Calculated properties

Ca2P2Se6 (P21/c, no. 14), gap: HSE06, wavelength: 589, thickness: 500
functional: r²SCAN with spin-orbit coupling, by independent particles and with the shift to HSE06's gap, at long wavelengths
static refractive index (independent-particle approximation with spin-orbit coupling): 2.50
static birefringence Δn (IPA, with SOC): 0.081

Sb4O5 (Imm2), gap: HSE06, wavelength: 589, thickness: 500
functional: r²SCAN with spin-orbit coupling, by independent particles and with the shift to HSE06's gap, at long wavelengths
static refractive index (independent-particle approximation with spin-orbit coupling): 2.16
static birefringence Δn (IPA, with SOC): 0.003

ScTeCl (Pmmn, no. 59), gap: HSE06, wavelength: 589, thickness: 500
functional: r²SCAN with spin-orbit coupling, by independent particles and with the shift to HSE06's gap, at long wavelengths
static refractive index (independent-particle approximation with spin-orbit coupling): 2.64
static birefringence Δn (IPA, with SOC): 0.579